Calculated properties

* RbMo3Se3 (space group P63/m), (10-10) surface, 8.0 Å thick film: PBEsol work function 2.8 eV
* Sc3Rh2In3 (space group P-62m), In-site Zn (Zn_In), 1 out of 9: r²SCAN density of states within about 0.4 eV of the Fermi energy 0.585 states/eV per atom
* Sc2ZrZn, (110) surface slab, ≈9-Å-thick layer, indices in the ordered crystal's lattice basis: HSE06 calculated bandgap energy 0.0 eV
* ZrV3C4 (space group R-3m), (11-20) surface, 7.5 Å thick film: r²SCAN+SOC calculated bandgap energy 0.0 eV
* Ag4InBi (space group F-43m), Mg substituting for In, 1 in 4: HSE06 (remark: doubtful: it includes the strain energy of another functional's geometry) substitution energy E_sub -0.4 eV
* ordered NiTe0.5Se1.5 (space group R-3m): optPBE-vdW calculated bandgap energy 0.0 eV
* RuRh8 (space group I4/mmm): MS0 (remark: doubtful: it includes the strain energy of another functional's geometry) ΔEf 0.0 eV atom⁻¹
* CeCoGeH (space group P4/nmm), (101) surface, 10.4 Å thick film: HISS density of states within about 0.2 eV of the Fermi energy 0.488 states/eV per atom
* Sr5Mg4Zn (space group P4/mmm), Al substituting for Zn, 1 in 4: PBEsol substitution energy E_sub 0.0 eV
* CoPt2Ni2 (space group R3m), (11-20) surface, 5.3 Å thick film: PBEsol density of states within about 0.2 eV of the Fermi energy 1.524 states/eV per atom, spin polarization around the Fermi energy -65.28 %, maximum local spin moment 2.034 Bohr magnetons
* Ba2Sr2Ca3 (space group P-1), (100) surface, 7.7 Å thick film: r²SCAN density of states within about 0.2 eV of the Fermi energy 1.596 states/eV per atom
* HfNbSnS6 (space group P312): WC calculated bandgap energy 0.0 eV